First-principles data

- Cr3W(PO4)6 in P1: hybrid DFT (HSE06) electronic permittivity 4.01, refractive index 2.00, birefringence 0.093, reflectance below the gap 0.111, electronic polarisability 51.3 Å³ per formula unit
- Fe<sub>3</sub>Mg<sub>3</sub>O<sub>16</sub>P<sub>4</sub> in P1: r2SCAN+U and HSE06 electronic permittivity 2.59, ionic permittivity 3.34, refractive index 1.61, birefringence 0.043, reflectance below the gap 0.054, electronic polarisability 26.8 Å³ per formula unit
- TaPtAl in F-43m: hybrid DFT (HSE06) electronic permittivity 17.6, refractive index 4.19, birefringence 0.000, reflectance below the gap 0.378, electronic polarisability 11.1 Å³ per formula unit
- O<sub>6</sub>SnTeZn in P321: DFT (r2SCAN) electronic permittivity 4.02, ionic permittivity 8.04, refractive index 2.00, birefringence 0.085, reflectance below the gap 0.112, electronic polarisability 12.4 Å³ per formula unit
- F<sub>6</sub>VZn in P-1: hybrid DFT (HSE06) electronic permittivity 2.52, refractive index 1.59, birefringence 0.025, reflectance below the gap 0.051, electronic polarisability 7.89 Å³ per formula unit
- ClO<sub>4</sub>TmW in P-1: hybrid DFT (HSE06) electronic permittivity 3.25, refractive index 1.80, birefringence 0.065, reflectance below the gap 0.082, electronic polarisability 12.1 Å³ per formula unit
- MnO<sub>4</sub>Sb in Cmmm: r2SCAN+U and HSE06 electronic permittivity 4.38, ionic permittivity 6.26, refractive index 2.09, birefringence 0.362, reflectance below the gap 0.125, electronic polarisability 8.64 Å³ per formula unit
- Li<sub>7</sub>O<sub>6</sub>Ta in R3: DFT (r2SCAN) electronic permittivity 3.24, ionic permittivity 9.05, refractive index 1.80, birefringence 0.039, reflectance below the gap 0.081, electronic polarisability 13.1 Å³ per formula unit
- AgCa<sub>2</sub>LaS<sub>4</sub> in P2/m: DFT (r2SCAN) (remark: has imaginary modes) electronic permittivity 5.54, refractive index 2.35, birefringence 0.053, reflectance below the gap 0.163, electronic polarisability 27.1 Å³ per formula unit, highest polar longitudinal frequency 340 cm-1
- HHoSe in P-6m2: hybrid DFT (HSE06) electronic permittivity 7.70, refractive index 2.77, birefringence 0.007, reflectance below the gap 0.221, electronic polarisability 8.03 Å³ per formula unit
- Ba2AuN in R-3m: r2SCAN and r2SCAN+rVV10 electronic permittivity 11.2, ionic permittivity 19.2, refractive index 3.35, birefringence 0.012, reflectance below the gap 0.292, electronic polarisability 20.3 Å³ per formula unit
- BFeO<sub>4</sub>Pb in Pnma: r2SCAN+U and HSE06 electronic permittivity 4.45, ionic permittivity 9.72, refractive index 2.11, birefringence 0.188, reflectance below the gap 0.127, electronic polarisability 11.3 Å³ per formula unit
- Cr<sub>2</sub>MgTe<sub>4</sub> in Fd-3m: hybrid DFT (HSE06) electronic permittivity 10.2, refractive index 3.19, birefringence 0.000, reflectance below the gap 0.273, electronic polarisability 34.8 Å³ per formula unit
- As<sub>4</sub>Ba<sub>2</sub>Fe<sub>2</sub>O<sub>11</sub> in I4/mcm: hybrid DFT (HSE06) electronic permittivity 3.65, refractive index 1.91, birefringence 0.070, reflectance below the gap 0.098, electronic polarisability 34.3 Å³ per formula unit
- MgRh<sub>2</sub>Se<sub>4</sub> in Fd-3m: DFT (r2SCAN) electronic permittivity 12.3, ionic permittivity 1.11, refractive index 3.51, birefringence 0.000, reflectance below the gap 0.309, electronic polarisability 28.2 Å³ per formula unit
- AgCd2AlO4 in I-42m: hybrid DFT (HSE06) electronic permittivity 3.91, refractive index 1.98, birefringence 0.033, reflectance below the gap 0.108, electronic polarisability 13.5 Å³ per formula unit
- KNaNbO<sub>5</sub>Sm in P4/nmm: hybrid DFT (HSE06) electronic permittivity 3.20, refractive index 1.79, birefringence 0.047, reflectance below the gap 0.080, electronic polarisability 13.4 Å³ per formula unit
- BaCu<sub>2</sub>SSe<sub>3</sub>Si in P1: hybrid DFT (HSE06) electronic permittivity 5.82, refractive index 2.41, birefringence 0.336, reflectance below the gap 0.171, electronic polarisability 28.2 Å³ per formula unit
- Ba<sub>2</sub>HfN<sub>6</sub>P<sub>2</sub> in R-3m: DFT (r2SCAN) electronic permittivity 5.51, ionic permittivity 13.3, refractive index 2.35, birefringence 0.358, reflectance below the gap 0.162, electronic polarisability 23.7 Å³ per formula unit
- MnO<sub>3</sub>W in R-3: r2SCAN+U and HSE06 electronic permittivity 9.12, ionic permittivity 12.9, refractive index 3.02, birefringence 1.131, reflectance below the gap 0.252, electronic polarisability 10.3 Å³ per formula unit
- S<sub>2</sub>TlTm in R-3m: hybrid DFT (HSE06) electronic permittivity 6.46, refractive index 2.54, birefringence 0.142, reflectance below the gap 0.190, electronic polarisability 15.3 Å³ per formula unit
- Be<sub>2</sub>GeN<sub>4</sub>Si in I-4: DFT (r2SCAN) electronic permittivity 4.60, ionic permittivity 4.12, refractive index 2.14, birefringence 0.017, reflectance below the gap 0.132, electronic polarisability 9.11 Å³ per formula unit
- HfS<sub>5</sub>Y<sub>2</sub> in Pnma: hybrid DFT (HSE06) electronic permittivity 7.45, refractive index 2.73, birefringence 0.038, reflectance below the gap 0.215, electronic polarisability 26.4 Å³ per formula unit
- InIrSe3 in R-3: r2SCAN and r2SCAN+rVV10 electronic permittivity 13.8, ionic permittivity 8.40, refractive index 3.71, birefringence 0.317, reflectance below the gap 0.331, electronic polarisability 23.6 Å³ per formula unit
- Ca<sub>3</sub>CoO<sub>12</sub>Se<sub>4</sub> in I4<sub>1</sub>/a: r2SCAN+U and HSE06 electronic permittivity 2.80, ionic permittivity 4.89, refractive index 1.67, birefringence 0.035, reflectance below the gap 0.064, electronic polarisability 29.1 Å³ per formula unit
- Al<sub>2</sub>MnO<sub>24</sub>P<sub>6</sub>Sb<sub>2</sub> in R-3: hybrid DFT (HSE06) electronic permittivity 2.69, refractive index 1.64, birefringence 0.019, reflectance below the gap 0.059, electronic polarisability 36.5 Å³ per formula unit
- CdC2O4 in P21/c: hybrid DFT (HSE06) electronic permittivity 2.83, refractive index 1.68, birefringence 0.257, reflectance below the gap 0.065, electronic polarisability 7.47 Å³ per formula unit
- AlGa<sub>3</sub>Sb<sub>4</sub> in P-43m: r2SCAN and r2SCAN+rVV10 electronic permittivity 13.6, ionic permittivity 1.18, refractive index 3.69, birefringence 0.000, reflectance below the gap 0.329, electronic polarisability 44.2 Å³ per formula unit
- Br<sub>2</sub>CO<sub>3</sub>Pb<sub>2</sub> in P4/mbm: hybrid DFT (HSE06) electronic permittivity 4.67, refractive index 2.16, birefringence 0.042, reflectance below the gap 0.135, electronic polarisability 21.1 Å³ per formula unit
- Hf<sub>2</sub>N<sub>2</sub>S in Immm: DFT (r2SCAN) electronic permittivity 7.09, ionic permittivity 18.8, refractive index 2.66, birefringence 0.435, reflectance below the gap 0.206, electronic polarisability 13.3 Å³ per formula unit
- Ba3NiNb2O9 in P-3m1: hybrid DFT (HSE06) electronic permittivity 4.58, refractive index 2.14, birefringence 0.022, reflectance below the gap 0.132, electronic polarisability 26.5 Å³ per formula unit
- Ba3Ge6O9N4 in P3: hybrid DFT (HSE06) electronic permittivity 3.32, refractive index 1.82, birefringence 0.031, reflectance below the gap 0.085, electronic polarisability 35.7 Å³ per formula unit